{"compound": "amorphous Al–Si–O–N (23.6 at.% Al, 15.1 at.% Si, 52.7 at.% O and 8.6 at.% N)", "method": "r2SCAN with HSE06's shift", "remark": "a learned potential made the glass", "calculated Tauc optical gap [eV]": 5.70, "n (λ = 633 nm)": 1.685}
{"compound": "amorphous In–Sn–Zn–Si–O (19.8 at.% In, 11.4 at.% Sn, 4.2 at.% Zn, 2.7 at.% Si and 62 at.% O)", "method": "r2SCAN meta-GGA", "remark": "a learned potential made the glass", "static k value": 15.5}
{"compound": "amorphous AsSeS (atomic ratio As:Se:S = 34:23:43)", "method": "r2SCAN+rVV10", "remark": "a learned potential made the glass", "mass density (ρ) [g/cm3]": 3.511, "Young's modulus E [GPa]": 15.6, "mean coordination number ⟨r⟩": 2.34, "bond length (mean) [angstrom]": 2.313, "formation energy E_f [eV atom⁻¹]": -0.0373}
{"compound": "amorphous Si–La–B–O–N (27.2 at.% Si, 10.4 at.% La, 2.4 at.% B, 33 at.% O and 27 at.% N)", "method": "r2SCAN meta-GGA", "remark": "a learned potential made the glass", "static k value": 11.8}
{"compound": "amorphous Si:H (55 at.% Si and 45 at.% H, density 1.691 g/cm³)", "method": "r2SCAN+rVV10", "remark": "a learned potential made the glass", "Young's modulus E [GPa]": 41.7, "mean coordination number ⟨r⟩": 3.99, "bond length (mean) [angstrom]": 2.353, "formation energy E_f [eV atom⁻¹]": 0.160, "hydrostatic pressure P [GPa]": 0.056}
{"compound": "amorphous Hf58Sr30Al12 oxide", "method": "r2SCAN with HSE06's shift", "remark": "a learned potential made the glass", "calculated Tauc optical gap [eV]": 5.52, "n (λ = 633 nm)": 1.919}
{"compound": "amorphous In–Si–O (31.2 at.% In, 7.3 at.% Si and 61.5 at.% O)", "method": "r2SCAN+rVV10", "remark": "a learned potential made the glass", "mass density (ρ) [g/cm3]": 6.094, "Young's modulus E [GPa]": 95.3, "⟨CN_cation⟩": 5.32, "bond length (mean) [angstrom]": 2.084, "formation energy E_f [eV atom⁻¹]": -2.03}
{"compound": "amorphous Hf54Lu32Si14 oxide", "method": "r2SCAN with HSE06's shift", "remark": "a learned potential made the glass", "calculated Tauc optical gap [eV]": 5.57, "n (λ = 633 nm)": 1.981}
{"compound": "amorphous Zr–Ta–Al–Si–O (15.7 at.% Zr, 9.5 at.% Ta, 5.9 at.% Al, 1.6 at.% Si and 67.3 at.% O)", "method": "r2SCAN meta-GGA", "remark": "a learned potential made the glass", "static k value": 17.5}
{"compound": "amorphous FeZrSi (atomic ratio Fe:Zr:Si = 66:19:15)", "method": "r2SCAN meta-GGA", "remark": "a learned potential made the glass", "mass density (ρ) [g/cm3]": 6.961, "mean coordination number ⟨r⟩": 12.3, "bond length (mean) [angstrom]": 2.701, "formation energy E_f [eV atom⁻¹]": -0.116}
{"compound": "amorphous Si–Sr–O–N (27.3 at.% Si, 12.9 at.% Sr, 44.2 at.% O and 15.5 at.% N)", "method": "r2SCAN with HSE06's shift", "remark": "a learned potential made the glass", "calculated Tauc optical gap [eV]": 5.09, "n (λ = 633 nm)": 1.704}
{"compound": "amorphous In–Sn–Mg–O (19.7 at.% In, 11.4 at.% Sn, 8.3 at.% Mg and 60.6 at.% O)", "method": "r2SCAN with HSE06's shift", "remark": "a learned potential made the glass", "n (λ = 633 nm)": 2.050}